{"formula": "Al6Ga2Fe", "sg": "P-62m", "case": "(10-10) surface plane, 6.1 Å thick layer", "xc": "DFT-PBEsol", "density of electronic states g(E) within roughly 0.2 eV on either side of the Fermi level [states/eV per atom]": 0.556, "spin polarization around the Fermi energy [%]": -24.90, "largest single-site spin moment (m_max) [μ_B]": 0.906}